Calculated properties

crystal & space group & case & theory & remark & electron affinity χ [eV] & experiment \\
\hline
Li$_3$N(10$\bar{1}$0) & No. 191 & 15.6 Å thick layer & DFT (PBE) & - & 1.83 & - \\
Ga4AlP5 & R3m & (11-20) surface, 3.9 Å film & DFT (PBEsol) & - & 3.84 & - \\
α-cristobalite SiO$_2$(100) & No. 92 & 7.6 Å thick layer & DFT (r2SCAN) & - & 1.79 & SiO2 (amorphous): electron affinity 0.9 eV (300 K, approximate) \\
KMgAs & P63mc & (11-20) surface, 4.5 Å film & DFT (PBEsol) & - & 1.97 & - \\
β-Si$_3$N$_4$(0001) & - & 7.3 Å thick layer & RPBE & - & 3.75 & Si3N4 (amorphous): electron affinity 2.1 eV \\
rhombohedral LaOF(0001) & - & 13.4 Å thick layer & DFT (PBEsol) & - & 1.62 & - \\
GaAlInP3 & P3m1 & (11-20) surface, 5.9 Å film & r2SCAN+D3(BJ)-ATM & - & 4.79 & - \\
AlGaScN$_3$(11$\bar{2}$0) & No. 156 & 6.4 Å thick layer & DFT (r2SCAN) & - & 2.46 & - \\
InScN$_2$(010) & No. 59 & 6.9 Å thick layer & rev-vdW-DF2 & - & 3.13 & - \\
Cd4SSeTe2 & Cm & (010) surface, 8.8 Å film & DFT (PBEsol) & - & 4.14 & - \\
PtSnS$_4$ & No. 12 & free-standing 2D crystal, layer number N = 1 & DFT (PBE) & - & 4.93 & - \\
Al$_8$Te$_4$SeS$_3$ & - & Se$_{Te}^{0}$ (site 1 of 2) in a sheet, cell size N$_{atoms}$ = 32 & DFT (LDA) & doubtful & 4.17 & - \\
HfO$_2$(100) & No. 12 & 18.9 Å thick layer & DFT (r2SCAN) & - & 1.85 & HfO2 (phase not stated): electron affinity 2.5 eV \\
ScAlN2 & - & (11-20) film, about 8 Å thick ({110} on the underlying cubic axes), with In for the outermost Al & hybrid DFT (HSE06) & - & 2.97 & - \\
AgP$_2$BiSe$_6$ & No. 148 & free-standing 2D crystal, N = 2 layers & DFT (LDA) & - & 4.38 & - \\
SnGeSe$_2$ & No. 26 & free-standing 2D crystal, N = 3 layers & DFT (PBE) & doubtful & 3.32 & - \\